## baddeleyite-type hafnium(IV) oxide, pair made of an O interstitial and an O interstitial, charge -1, spin 1/2, about C1 symmetry, nucleus: O with 3 Hf at 2.04 to 2.11 Å, 2.52 Å from the atom with the most spin
r2SCAN on HSE06 geometries results
remark: this charge is never the stable one
¹⁷O quadrupolar coupling constant CQ: 0.98 MHz
Voronoi spin population of the atom: 0.033 electrons

## quartz (silicon(IV) oxide) (#154), pair made of an Al atom occupying a Si lattice site and a B atom occupying a Si lattice site, charge -1, spin 1/2, about C1 symmetry, nucleus: O with 1 B at 1.44 Å and 1 Si at 1.59 Å, 2.35 Å from the atom with the most spin
r2SCAN on HSE06 geometries results
remark: HSE06, which gave the structure, may spread the hole too far
¹⁷O quadrupolar coupling constant CQ: -5.70 MHz
Voronoi spin population of the atom: 0.065 electrons